DFT results

formula, case, method, remark, minimum C-Cu distance between adsorbate C and surface Cu [Å], largest-magnitude change in Mg-C bond length on adsorption (signed) [Å], largest change in C-C bond length on adsorption [Å]
MgCp2 adsorbed on bare Cu(100), "coverage 0.99 per nm², intact", r2SCAN+rVV10, "at best metastable, as a reacted form is lower in r2SCAN+rVV10", 2.48, 0.034, 0.010